Calculations on ScZrNi2 (P4/mmm) with HSE yield a C13 of 76.14 GPa, a C33 of 181.2 GPa, a C44 of 36.25 GPa, a νH of 0.326, a polycrystalline P-wave velocity of 5.262 km/s and a transverse acoustic velocity vT in polycrystalline form of 2.671 km/s.
Calculations on Ca3Sb2S4Te2 (R-3m) with HSE06+D3(BJ) yield a C13 of 32.41 GPa, a C33 of 73.66 GPa, a C44 of 39.20 GPa and a νH of 0.230.
Calculations on ordered Ta0.5Nb0.5W0.5Mo0.5 (P4mm) with GGA-PBEsol yield a C13 of 170.5 GPa, a C33 of 401.0 GPa, a C44 of 69.09 GPa, a direction-averaged Drude plasma frequency of 7.937 eV, a ħω_p,ab of 7.985 eV and a ħω_p,c of 7.839 eV.
Calculations on Zr2CrFe3 (R-3m) with GGA-PBEsol (remark: not the ground state) yield a C13 of 143.7 GPa, a C33 of 251.4 GPa, a C44 of 46.04 GPa, a max. atomic spin moment ms of 0.802 μ_B, a νH of 0.354 and a polycrystalline P-wave velocity of 5.819 km/s.
Calculations on Ca2Li2SeTeF2 (P4mm) with HISS yield a C13 of 30.87 GPa, a C33 of 80.61 GPa, a C44 of 26.16 GPa, a νH of 0.261, a polycrystalline P-wave velocity of 4.830 km/s and a transverse acoustic velocity vT in polycrystalline form of 2.748 km/s.
With HSE, we obtain for ZrIrGe (P-6m2) a C13 of 110.3 GPa, a C33 of 270.7 GPa, a C44 of 87.27 GPa, a νH of 0.294, a polycrystalline P-wave velocity of 5.246 km/s and a transverse acoustic velocity vT in polycrystalline form of 2.836 km/s.
With GGA-PBEsol, we obtain for InAlS3 (R32) a C13 of 56.58 GPa, a C33 of 143.3 GPa, a C44 of 31.61 GPa, a νH of 0.324, a polycrystalline P-wave velocity of 5.864 km/s and a transverse acoustic velocity vT in polycrystalline form of 2.993 km/s.
Calculations on CoPd5 (P-62m) with GGA-PBEsol yield a C13 of 147.0 GPa, a C33 of 321.1 GPa, a C44 of 40.81 GPa, a max. atomic spin moment ms of 2.218 μ_B, a νH of 0.368 and a polycrystalline P-wave velocity of 4.938 km/s.
With GGA-PBEsol, we obtain for Sr4B2O6BrCl (P3m1) a C13 of 27.56 GPa, a C33 of 76.90 GPa, a C44 of 18.01 GPa, a νH of 0.284, a polycrystalline P-wave velocity of 4.896 km/s and a transverse acoustic velocity vT in polycrystalline form of 2.687 km/s.
Calculations on ordered Cd0.25Zn0.75S0.75Se0.25 (R3m) with GGA-PBEsol yield a C13 of 44.47 GPa, a C33 of 127.5 GPa, a C44 of 23.40 GPa, a νH of 0.326, a polycrystalline P-wave velocity of 4.736 km/s and a transverse acoustic velocity vT in polycrystalline form of 2.407 km/s.
With PBEsol+SOC, we obtain for Cs4ZnSb2 (R-3m) a C13 of 5.45 GPa, a C33 of 26.98 GPa, a C44 of 2.80 GPa, a νH of 0.318, a polycrystalline P-wave velocity of 2.097 km/s and a transverse acoustic velocity vT in polycrystalline form of 1.084 km/s.
With GGA-PBEsol, we obtain for LiCaN (P42/mmc) a C13 of 34.76 GPa, a C33 of 123.9 GPa, a C44 of 33.44 GPa, a νH of 0.258, a polycrystalline P-wave velocity of 7.407 km/s and a transverse acoustic velocity vT in polycrystalline form of 4.229 km/s.
Calculations on ZrAgCu (I4mm) with BEEF-vdW yield a C13 of 93.87 GPa, a C33 of 145.8 GPa, a C44 of 51.23 GPa and a νH of 0.398.
With HSE, we obtain for TaSnSe2 (P-6m2) a C13 of 21.43 GPa, a C33 of 162.3 GPa, a C44 of 8.00 GPa and a νH of 0.322.
Calculations on Mg6ZnO7 (R-3m) with GGA-PBEsol yield a C13 of 74.94 GPa, a C33 of 344.2 GPa, a C44 of 99.62 GPa, a νH of 0.220, a polycrystalline P-wave velocity of 8.789 km/s and a transverse acoustic velocity vT in polycrystalline form of 5.266 km/s.
With r²SCAN, we obtain for Fe2RuGa3 (P4/mmm) (remark: doubtful: it relaxed to a cell whose proportions differ from the given one's by over 8%) a C13 of 108.3 GPa, a C33 of 306.7 GPa, a C44 of 13.08 GPa, a max. atomic spin moment ms of 2.331 μ_B, a νH of 0.397 and a polycrystalline P-wave velocity of 4.753 km/s.